Computed values

Formula  Case  Method  Remark  Defect level (-1/-3) above E_V of a-Si₃N₄ [eV]
near-interfacial N_i defect in a SiO₂/Si₃N₄ stack  1.1 Å from interface 2 on the a-SiO₂ side, q = +1: 1 N + 1 Si neighbours, q = -3: 3 Si neighbours  TASK  one site in one model; includes a wider rearrangement of the stack; the defect moves or rebonds away from this site; not converged with the cell's size; an unsure charge correction; the same calculation in HSE06 missed its lab check  2.07